Simulation summary

At the ωB97X-D3(BJ) level, the gas-phase Rh(hfac)(CO)2 + CH3OH oxidative addition yielding RhH(CH3O)(hfac)(CO)2 (hfac: hexafluoroacetylacetonate) (remark: a species has a lower, rearranged form) shows a Hirshfeld charge on the Rh in the product of 0.46 e.
According to ωB97X-D3(BJ), the gas-phase oxidative addition Rh(MeCp) + CH4 → RhH(MeCp)(CH3) has a Hirshfeld charge on the Rh in the product of 0.31 e.